At the r²SCAN level, Pd6ZnAl (space group Cmmm) shows a λ_dip (reflectance) of 650 nm and a reflectance at the local minimum of the reflection spectrum of 56 %.